DFT results

Crystal; System; Method; Remark; Result
NBN(ads) → BN(ads) + N(ads) on the Mo(321) surface; -; RPBE//rev-vdW-DF2; not checked against measurements; reaction energy with each species adsorbed separately -0.10 eV
BBB* → B2* + B* on the Si-terminated tetragonal WSi2(112) surface; -; r2SCAN+rVV10//rev-vdW-DF2; "not checked against measurements; an adsorbed atom has sunk below the surface"; reaction energy with each species adsorbed separately 0.27 eV
amorphous Al2O3 with 7.2 OH per 100 Å² of surface; "reaction Mo(MeCp)(CO)2(NO) → Mo(MeCp)(CO)(NO)* + CO (Mo(MeCp)(CO)2(NO) = dicarbonyl(methylcyclopentadienyl)(nitrosyl)molybdenum) at a full inhibitor layer of bis(dimethylamino)dimethylsilane (bound by SiMe2(NMe2)2 + H* → SiC4H12N* + C2H7N; 1.8 per nm²), supercell area of 1.11 nm²"; rev-vdW-DF2//r2SCAN+rVV10; "not checked against measurements; one patch of a glass that a learned potential made; the slab has a lower form"; "ΔE, separated reactants → adsorbed products 1.01 eV; ΔE, separated reactants → separated products 1.16 eV"
dissociation of adsorbed AlCl2F into AlCl2* and F* on Al-terminated Al3Ti(110); -; RPBE//rev-vdW-DF2; this method puts whole depositions too far uphill; reaction energy with each species adsorbed separately 0.40 eV
conversion of the ring substituent C(CH2)(CH3) to C(CH)(CH3) in adsorbed cyclo[C(C(CH2)(CH3))CHCHC(CH3)(O)CHCH], with release of H* onto Ru(10-11); -; optB88-vdW//rev-vdW-DF2; not checked against measurements; reaction energy with each species adsorbed separately 0.06 eV
the reaction CHC* → C2* + H* on Si-terminated hexagonal MoSi2(10-11); -; RPBE//rev-vdW-DF2; not checked against measurements; reaction energy with each species adsorbed separately 1.09 eV
WH2(ads) → WH(ads) + H(ads) on the W(110) surface; -; rev-vdW-DF2; this method puts whole depositions too far uphill; reaction energy with each species adsorbed separately 0.25 eV
reaction iPr-dad* → 2 CH3CH(CH3)NCH* on Al/Ni-terminated NiAl(110); iPr-dad: 1,4-diisopropyl-1,4-diazabutadiene; r2SCAN+rVV10//rev-vdW-DF2; not checked against measurements; reaction energy with each species adsorbed separately -0.18 eV
amorphous Si3N4 with 4.3×10¹⁴ cm⁻² NH2 and 4.3×10¹⁴ cm⁻² NH; "reaction C2H3O2* + H2O → AcOH + OH* at a full inhibitor layer of acetic acid (bound by AcOH + NH2* → C2H3O2* + NH3; 4.3 per nm²), supercell area of 1.16 nm²"; HSE06-D3(BJ)//r2SCAN+rVV10; "r2SCAN+rVV10 missed its lab check on layers' densities and losses; its edge-sharing tetrahedra may be unusually reactive; one patch of a glass that a learned potential made; the slab has a lower form"; "ΔE, separated reactants → adsorbed products -0.86 eV; ΔE, separated reactants → separated products -0.05 eV; desorption energy of the gaseous by-product 0.81 eV"
bare rutile-phase TiO2(110) slab; ligand transfer O* + CCl4 → O-CCl3* + Cl*, which hands Cl to a top Ti atom (originally bonded to 5 O), cell area 1.15 nm²; rev-vdW-DF2//r2SCAN+rVV10; "not checked against measurements; other bonds change too; sensitive to the slab's thickness"; energy of reaction, separated reactants to product -2.39 eV
amorphous silicon nitride with 20 at.% incorporated H (SiN:H, simulated as Si44N62H26); reaction Si-N + HF → Si-F + H-N of one molecule with one Si-N bond, bond selected as typical, Si–N distance 1.76 Å, first shell of 4 N for the attacked Si and 3 Si for the leaving N, Si–N–Si angles involving the bond 120°, 122°; PBE0-D3(BJ) on r2SCAN+rVV10 geometries; "the same calculation in r2SCAN+rVV10 missed its lab check on reaction energies; the glass is a bond-switching model; other bonds change too; the attacked bond doesn't fully break"; ΔrE relative to the infinitely separated molecule and glass, negative if exoergic 0.62 eV
the reaction Ru(CH3C(O)CC(CH3)O)(acac)(CO)2* → Ru(acac)(CO)2* + CH3C(O)CC(CH3)O* on Al-terminated RuAl(100); acac: acetylacetonate; optB88-vdW//rev-vdW-DF2; "this method puts whole depositions too far uphill; a bond is so stretched that an adsorbate may be little more than its pieces"; reaction energy with each species adsorbed separately -1.28 eV
the reaction Nb(CH3)2* → Nb(CH3)* + CH3* on Si-terminated NbSi2(10-12); -; r2SCAN+rVV10//rev-vdW-DF2; "this method puts whole depositions too far uphill; a bond is so stretched that an adsorbate may be little more than its pieces"; reaction energy with each species adsorbed separately -0.51 eV
formation of Al(CH3)* and CH3CH(CH2)CH3* from Al(CH3CH(CH2)CH3)(CH3)* on the Al3Ta(110) surface terminated by aluminum; -; RPBE//rev-vdW-DF2; this method puts whole depositions too far uphill; reaction energy with each species adsorbed separately 0.07 eV
fragmentation of adsorbed SiH3SiH into SiH3 and SiH adspecies on Si-terminated Mo5Si3(110); -; optB88-vdW//rev-vdW-DF2; not checked against measurements; reaction energy with each species adsorbed separately -0.65 eV
amorphous SiBCN with 8% H (modelled as Si28B24N54C8H10); reaction B-C + NH3 → B-NH2 + H-C of one molecule with one B-C bond, at one 1.62 Å bond picked as typical, with the attacked B bonded to 2 N and 1 C, and the leaving C to 3 B and 1 Si at angles of 104°, 113° and 133° to the bond; r2SCAN+rVV10; "this method missed its lab check on reaction energies; the glass is a bond-switching model; this glass's gap and easiest reactions may be those of defects"; ΔrE relative to the infinitely separated molecule and glass, negative if exoergic -0.62 eV
the reaction H2* → 2 H* on Rh(111) precovered with 11.9 O per nm²; 1.01 nm² cell; optB88-vdW//rev-vdW-DF2; not checked against measurements; reaction energy with each species adsorbed separately -0.07 eV
amorphous SiOₓ with x = 1.75 (modelled as Si40O70); reaction Si-O + NH3 → Si-NH2 + H-O of one molecule with one Si-O bond, at one 1.63 Å bond picked as typical, with the attacked Si bonded to 3 O and 1 Si, and the leaving O to 2 Si at an angle of 147° to the bond; rev-vdW-DF2 on r2SCAN+rVV10 geometries; "the same calculation in r2SCAN+rVV10 missed its lab check on reaction energies; the glass is a bond-switching model; other bonds change too; the attacked bond doesn't fully break"; ΔrE relative to the infinitely separated molecule and glass, negative if exoergic 1.02 eV
reaction Ru(chd)(CO)3* → Ru(cyclo[CH2CHCHCHCHCH])(CO)3* + H* on Ru/Si-terminated CsCl-type RuSi(110); chd: 1,3-cyclohexadiene; optB88-vdW//rev-vdW-DF2; this method puts whole depositions too far uphill; reaction energy with each species adsorbed separately -0.96 eV
Mo(C6H6)(NH3)* → Mo(C6H6)(NH2)* + H* on the Mo/N-terminated β-Mo2N(001) surface; -; rev-vdW-DF2; "this method puts whole depositions too far uphill; close to its periodic image, so may depend on the cell's size"; reaction energy with each species adsorbed separately -0.67 eV
dissociation of adsorbed (CH3)2NNH2 into adsorbed CH3N(CH3)NH and H on the N/Ti-terminated TiN(100) surface; -; rev-vdW-DF2; not checked against measurements; reaction energy with each species adsorbed separately 0.29 eV
amorphous SiO2 with 4.1 OH per nm²; "reaction O-H* + MoCp2H2 → O-MoH(C5H5)2* + H2 (MoCp2H2 = bis(cyclopentadienyl)dihydridomolybdenum) at a full inhibitor layer of (dimethylamino)trimethylsilane (bound by SiMe3(NMe2) + H* → SiC3H9* + C2H7N; 2.8 per nm²), less one molecule per cell,, 1.45 nm² cell"; r2SCAN+rVV10; "not checked against measurements; one patch of a glass that a learned potential made; the slab has a lower form"; "ΔE, separated reactants → adsorbed products 0.08 eV; ΔE, separated reactants → separated products 0.00 eV"
aminated m-HfO2(001) (3.8 μ-NH2 and 3.8 μ-OH per nm²); reaction NH2* + aniline → NHPh* + NH3, supercell area of 1.06 nm²; rev-vdW-DF2//r2SCAN+rVV10; "not checked against measurements; the slab has a lower form"; "ΔE, separated reactants → adsorbed products -0.07 eV; ΔE, separated reactants → separated products 0.17 eV; desorption energy of the gaseous by-product 0.24 eV"
amorphous MoO3 with an OH density of 4.1 nm⁻², as a model of native Mo oxide; "reaction Ru(chd)(CO)3 → C9H7O3Ru* + H* (by C-H scission; Ru(chd)(CO)3 = tricarbonyl(1,3-cyclohexadiene)ruthenium), supercell area of 1.46 nm²"; HSE06-D3(BJ)//r2SCAN+rVV10; "not checked against measurements; one patch of a glass that a learned potential made"; ΔE, separated reactants → adsorbed products -0.99 eV
hydrogen-passivated (2×1) reconstruction of the silicon (001) surface, outside the reaction site; reaction BCl3(g) → BCl2* + Cl* (dissociative adsorption) at neighbouring atoms of two dimers in one row (bare Si and bare Si), surface supercell of 2.36 nm²; HSE06-D3(BJ)//r2SCAN+rVV10; not checked against measurements; product energy referenced to the separated reactants -2.70 eV
TiSi2(131) surface step SiHN(CH3)2(ad) → SiN(CH3)2(ad) + H(ad) (Strukturbericht C54, Si/Ti-terminated, cell edges a < b < c); -; optB88-vdW//rev-vdW-DF2; not checked against measurements; reaction energy with each species adsorbed separately -0.04 eV
the reaction HCN* → CH* + N* on Si-terminated ZrSi2(021) (axes c < a < b); -; optB88-vdW//rev-vdW-DF2; not checked against measurements; reaction energy with each species adsorbed separately -1.09 eV
Al(N(CH3)2)2* + IrCl(CO)3* → Al(N(CH3)2)2Cl* + Ir(CO)3* on the Al/Ir-terminated IrAl(110) surface; -; rev-vdW-DF2; this method puts whole depositions too far uphill; reaction energy with each species adsorbed separately -0.82 eV
CF2C(O)O(ads) → CFC(O)O(ads) + F(ads) on the Cu(111) surface; -; rev-vdW-DF2; not checked against measurements; reaction energy with each species adsorbed separately 0.12 eV
decomposition of adsorbed CHOH to adsorbed CH and adsorbed OH on the Ir(211) surface; -; optB88-vdW//rev-vdW-DF2; not checked against measurements; reaction energy with each species adsorbed separately -0.66 eV
the reaction CCN* → C2* + N* on Ni/Si-terminated NiSi(111); -; r2SCAN+rVV10//rev-vdW-DF2; not checked against measurements; reaction energy with each species adsorbed separately 0.32 eV
hydrogen transfer from adsorbed CH3C(CH2)CH2 to the N-terminated ε-TaN(10-11) surface to form adsorbed CH3C(CH)CH2; -; rev-vdW-DF2; not checked against measurements; reaction energy with each species adsorbed separately -0.69 eV